Calculated properties

formula	space group	system	theory	calculated lowest direct band-gap energy E_dir [eV]
Mg2Hg3Zn2Te7	R3m	(10-10)-plane biaxial strain: -0.75%	HSE	0.927